Within PET-OMAD-S (machine-learned potential), Cd2GeSe4 [No. 39] is found to have a transverse sound velocity vt of the polycrystalline aggregate of 1.668 km s⁻¹ and a Debye characteristic temperature from elastic data of 187.5 K. Within GGA-PBEsol, CaNiSi2 [P63/mmc] is found to have a transverse sound velocity vt of the polycrystalline aggregate of 3.837 km s⁻¹ and a Debye characteristic temperature from elastic data of 494.4 K. Within GGA-PBEsol, Mn2Ir3Ge [P63/mmc] (remark: not the ground state) is found to have a transverse sound velocity vt of the polycrystalline aggregate of 1.684 km s⁻¹ and a Debye characteristic temperature from elastic data of 230.0 K. B6PAs3Sb2 [P3m1] was studied in GAM, where its transverse sound velocity vt of the polycrystalline aggregate equals 4.780 km s⁻¹ and its Debye characteristic temperature from elastic data equals 636.4 K. AlZr6Mg [No. 65] (Cmmm-type ordering) was studied in PET-OMAD-S (machine-learned potential), where its transverse sound velocity vt of the polycrystalline aggregate equals 2.501 km s⁻¹ and its Debye characteristic temperature from elastic data equals 302.1 K. Within MACE-MPA-0 (machine-learned potential), SrCo2GeP [Cm] is found to have a transverse sound velocity vt of the polycrystalline aggregate of 2.491 km s⁻¹ and a Debye characteristic temperature from elastic data of 319.2 K. GdPt3Ge [P4mm] was studied in r²SCAN, where its transverse sound velocity vt of the polycrystalline aggregate equals 1.947 km s⁻¹ and its Debye characteristic temperature from elastic data equals 244.2 K. Within optB88-vdW, SeO2 [No. 225] is found to have a transverse sound velocity vt of the polycrystalline aggregate of 3.147 km s⁻¹ and a Debye characteristic temperature from elastic data of 465.0 K. PdNa2S2 [No. 36] was studied in GGA-PBEsol, where its transverse sound velocity vt of the polycrystalline aggregate equals 2.132 km s⁻¹ and its Debye characteristic temperature from elastic data equals 263.3 K. AlCu2Ti [No. 123] was studied in r²SCAN, where its transverse sound velocity vt of the polycrystalline aggregate equals 3.449 km s⁻¹ and its Debye characteristic temperature from elastic data equals 479.8 K. Cu2Pt9Ti [No. 139] (I4/mmm ordered phase, 67% dissimilar pairs) was studied in MACE-MPA-0 (machine-learned potential), where its transverse sound velocity vt of the polycrystalline aggregate equals 2.174 km s⁻¹ and its Debye characteristic temperature from elastic data equals 294.6 K. Within r²SCAN, ScGa5N6 [No. 25] is found to have a transverse sound velocity vt of the polycrystalline aggregate of 3.976 km s⁻¹ and a Debye characteristic temperature from elastic data of 577.9 K. Within GGA-PBEsol, ZnMgSeTe [No. 25] is found to have a transverse sound velocity vt of the polycrystalline aggregate of 1.987 km s⁻¹ and a Debye characteristic temperature from elastic data of 220.7 K. AuKTeSe2 [No. 15] was studied in GGA-PBEsol, where its transverse sound velocity vt of the polycrystalline aggregate equals 1.148 km s⁻¹ and its Debye characteristic temperature from elastic data equals 125.2 K. Within MACE-MPA-0 (machine-learned potential), MgGeSbAs [P1] is found to have a transverse sound velocity vt of the polycrystalline aggregate of 1.478 km s⁻¹ and a Debye characteristic temperature from elastic data of 162.3 K. Pt5Mn [P4/mmm] was studied in GGA-PBEsol (remark: not the ground state), where its transverse sound velocity vt of the polycrystalline aggregate equals 1.997 km s⁻¹ and its Debye characteristic temperature from elastic data equals 273.1 K. Ni2CuTi5 [No. 123] was studied in MACE-MPA-0 (machine-learned potential), where its transverse sound velocity vt of the polycrystalline aggregate equals 2.475 km s⁻¹ and its Debye characteristic temperature from elastic data equals 341.2 K. Within HSE, MnSrAs [No. 129] (under an applied pressure of 4.5 GPa) (remark: doubtful: it relaxed to a cell whose proportions differ from the given one's by over 8%) is found to have a transverse sound velocity vt of the polycrystalline aggregate of 2.755 km s⁻¹ and a Debye characteristic temperature from elastic data of 322.6 K. Within GGA-PBEsol, PtIrW2 [No. 47] is found to have a transverse sound velocity vt of the polycrystalline aggregate of 3.019 km s⁻¹ and a Debye characteristic temperature from elastic data of 406.1 K. Li2TlGaSe4 [Ama2] was studied in PET-OMAD-S (machine-learned potential), where its transverse sound velocity vt of the polycrystalline aggregate equals 1.626 km s⁻¹ and its Debye characteristic temperature from elastic data equals 185.8 K. Within GGA-PBEsol, hexagonal SnMn3 is found to have a transverse sound velocity vt of the polycrystalline aggregate of 2.958 km s⁻¹ and a Debye characteristic temperature from elastic data of 416.0 K. Cd3HgSeS3 [P1] was studied in MACE-MPA-0 (machine-learned potential), where its transverse sound velocity vt of the polycrystalline aggregate equals 1.591 km s⁻¹ and its Debye characteristic temperature from elastic data equals 177.0 K. ZrLiCsF6 [No. 163] was studied in PET-MAD-S 1.6+D3(BJ) (machine-learned potential), where its transverse sound velocity vt of the polycrystalline aggregate equals 1.804 km s⁻¹ and its Debye characteristic temperature from elastic data equals 228.7 K. GaB2NP2 [P3m1] was studied in HSE, where its transverse sound velocity vt of the polycrystalline aggregate equals 5.991 km s⁻¹ and its Debye characteristic temperature from elastic data equals 865.2 K. Within GGA-PBEsol, ScMn2In4 [I4/mmm] is found to have a transverse sound velocity vt of the polycrystalline aggregate of 2.214 km s⁻¹ and a Debye characteristic temperature from elastic data of 274.5 K. Within r²SCAN, YCaSe2 [No. 194] is found to have a transverse sound velocity vt of the polycrystalline aggregate of 2.816 km s⁻¹ and a Debye characteristic temperature from elastic data of 318.2 K. Ag3Ni12Pd [No. 123] was studied in GGA-PBEsol, where its transverse sound velocity vt of the polycrystalline aggregate equals 2.894 km s⁻¹ and its Debye characteristic temperature from elastic data equals 423.3 K. NiCoCaGe2 [No. 131] was studied in GGA-PBEsol, where its transverse sound velocity vt of the polycrystalline aggregate equals 2.920 km s⁻¹ and its Debye characteristic temperature from elastic data equals 385.2 K. Pb2CaTe2Se [No. 71] was studied in GGA-PBEsol, where its transverse sound velocity vt of the polycrystalline aggregate equals 1.906 km s⁻¹ and its Debye characteristic temperature from elastic data equals 200.5 K. YGdO4 [No. 12] (C2/m ordered phase, 64% dissimilar pairs) was studied in MACE-MPA-0 (machine-learned potential), where its transverse sound velocity vt of the polycrystalline aggregate equals 2.772 km s⁻¹ and its Debye characteristic temperature from elastic data equals 389.6 K. Ni5Ti [No. 12] was studied in GGA-PBEsol, where its transverse sound velocity vt of the polycrystalline aggregate equals 3.233 km s⁻¹ and its Debye characteristic temperature from elastic data equals 485.0 K. Within MACE-MPA-0 (machine-learned potential), TaSn2MnO8 [No. 71] is found to have a transverse sound velocity vt of the polycrystalline aggregate of 3.406 km s⁻¹ and a Debye characteristic temperature from elastic data of 492.0 K.